According to HSE06 + transition-state theory with a kT/h prefactor, a Ge dangling bond (backed by two Ge and one O) near the interface of GeO2 on Ge(001) (0.9 Å into the Ge from interface 1, total charge 0, reaction: Ge• + NH3 → Ge-NH2 + H) (remark: one path at one site in one model; the dangling bond's spin starts on another atom; the bonds that change differ from those named; the released atom ends up bonded, not free; not checked against measurements) has a log10 of the forward rate constant (s⁻¹) from the ZPE-corrected barrier at 125 °C of -7.2, a log10 of the forward rate constant (s⁻¹) from the ZPE-corrected barrier at 400 °C of 1.2, a log10 of the ZPE-corrected reverse rate constant in s⁻¹ at 125 °C of 10.6 and a log10 of the ZPE-corrected reverse rate constant in s⁻¹ at 400 °C of 11.8.
According to HISS + transition-state theory with a kT/h prefactor, a Si dangling bond backed by two C and one O near the interface of SiO2 on the (001) face of 3C-SiC (0.8 Å into the 3C-SiC from interface 1, total charge +1, reaction: Si-H + H in a bond of the channel → bare Si + H2) (remark: one path at one site in one model; the bonds that change differ from those named; an end point may not be fully relaxed; more than one step, with one saddle converged; the same calculation in HSE06 missed its lab check) has a log10 of the forward rate constant (s⁻¹) from the ZPE-corrected barrier at 125 °C of -7.4, a log10 of the forward rate constant (s⁻¹) from the ZPE-corrected barrier at 400 °C of 1.1, a log10 of the ZPE-corrected reverse rate constant in s⁻¹ at 125 °C of -4.7 and a log10 of the ZPE-corrected reverse rate constant in s⁻¹ at 400 °C of 2.7.